Calculated properties

[AM05] Sc2HfZrN4 [P4/mmm], 1 + 1 superlattice: calculated E_gap = 0.00 eV
[PBEsol] PdCuIn2Bi [P3m1]: calculated E_gap = 0.00 eV